intermetallic Ti3RhIr2 (P4/mmm) / r²SCAN / mean interband ε2 from 800 to 2500 nm: 21
intermetallic V2Ni9Pt (P4/mmm) / r²SCAN / mean interband ε2 from 800 to 2500 nm: 79
MgAu3In (Cm) / r²SCAN / mean interband ε2 from 800 to 2500 nm: 51
Ca1 P1 Sb2 (P4mm) / r2SCAN+rVV10 / mean interband ε2 from 800 to 2500 nm: 10
intermetallic Zr2Rh3In (P-3m1) / r²SCAN / mean interband ε2 from 800 to 2500 nm: 25
Ti6CN2 (P42/mnm) / r²SCAN / mean interband ε2 from 800 to 2500 nm: 23
intermetallic Ti3MoGa (Cmcm) / r²SCAN / mean interband ε2 from 800 to 2500 nm: 49
Pd9PtSn2 (P4/mmm) / r²SCAN / mean interband ε2 from 800 to 2500 nm: 53
intermetallic Nb6InSn (Amm2) / r²SCAN / mean interband ε2 from 800 to 2500 nm: 49
intermetallic NbPd12Sn3 (P4/mmm) / r²SCAN / mean interband ε2 from 800 to 2500 nm: 47
lanthanum iridium zinc boride (LaIr2Zn2B) (P4/mmm) / r²SCAN / mean interband ε2 from 800 to 2500 nm: 29
gold tin telluride (AuSnTe) (Pca2_1) / r2SCAN+rVV10 / mean interband ε2 from 800 to 2500 nm: 30
Y4GeSe3 (Cmmm) / r²SCAN / mean interband ε2 from 800 to 2500 nm: 4.3
Ti2Zn2GaAl (P-6m2) / r²SCAN / mean interband ε2 from 800 to 2500 nm: 29
hafnium copper germanide (HfCuGe) (I4/mmm) / r²SCAN / mean interband ε2 from 800 to 2500 nm: 19
intermetallic MgZr2Ir2 (Immm) / r²SCAN / mean interband ε2 from 800 to 2500 nm: 29
palladium phosphide (Pd5P) (C2/m) / r²SCAN / mean interband ε2 from 800 to 2500 nm: 38
intermetallic SrPd9Ga3 (C2/m) / r²SCAN / mean interband ε2 from 800 to 2500 nm: 36
Pd5CuAu4 (P4/mmm) / r²SCAN / mean interband ε2 from 800 to 2500 nm: 27
intermetallic CaGaAl (C2/m) / r²SCAN / mean interband ε2 from 800 to 2500 nm: 26
tantalum aluminum boride (Ta5Al3B) (P6_3/mcm) / r²SCAN / mean interband ε2 from 800 to 2500 nm: 35
intermetallic Y6MgZn5 (Immm) / r²SCAN / mean interband ε2 from 800 to 2500 nm: 17
intermetallic ScPd4Ag3 (I4/mmm) / r²SCAN / mean interband ε2 from 800 to 2500 nm: 40
uranium tin telluride (USnTe) (P4/nmm) / r2SCAN+rVV10 / mean interband ε2 from 800 to 2500 nm: 31